Simulation summary

Compound, Symmetry, System, Method, Remark, Result
Sr₃Ni₃GeP₂, Cmc2₁, -, r2SCAN, -, cell volume per atom 21 Å3/atom
Ba₂ZnSi₃, P6/mmm, -, r2SCAN+rVV10, -, cell volume per atom 26 Å3/atom
Li2CdSiTe4, I-4, (211) surface, r2SCAN+rVV10, -, specific surface energy 0.5 J/m^2
KTeOF5, P1, -, HSE06, -, "calculated smallest direct band-gap energy Eg,dir 4.86 eV; calculated band gap including spin-orbit coupling 4.84 eV"
SrLaYScO₅Cl, P4/nmm, -, r2SCAN+rVV10, -, K0 108 GPa
Cu₂HgSnTe₄, Pnma, -, r2SCAN+rVV10, -, cell volume per atom 30 Å3/atom
La₂ThScNi₄, P2₁/m, -, r2SCAN, -, shear modulus 18 GPa; elastic modulus (E) 49 GPa
Na₂Ge₂O₅(010) slab, Ima2, -, r2SCAN, -, specific surface energy 1.1 J/m^2
Ca₃Al₂Te₂O₁₂, P1, -, HSE06, -, calculated energy band gap 4.1 eV
SrSnAs, P4/nmm, -, r2SCAN+rVV10, -, E_form -0.9 eV per atom
Ta₄WC₄, P4/nmm, -, r2SCAN, -, magnetic moment 0.0 μ_B/atom
Fe₁₀Pd₁₇Al₃, Cmm2, -, r2SCAN, the magnetic order is undecided, magnetic moment 0.0 μ_B/atom
AcSCl(110) slab, F-43m, -, r2SCAN+rVV10, -, ionization energy 5.3 eV
Sr₇Bi₂₃O₄₀, C2/m, -, r2SCAN+rVV10, -, sliding energy barrier 6.77 meV Å⁻²; sliding energy barrier (higher value if there are two interlayer gaps) 6.77 meV Å⁻²
HfMo₂O₈, P6₃/m, -, r2SCAN, -, E_form -2.5 eV per atom
Cs₁₂SiTe₃F₁₀, Im-3m, -, HSE06, -, E_form -2.4 eV per atom